DFT results

crystal	symmetry	case	functional	remark	largest on-site spin moment [μ_B]
SiO2	Pmma	F substituting for O (site 2 of 4), 1 in 24	r²SCAN	doubtful: the cell's symmetry or starting geometry may have kept it from a lower structure	0.138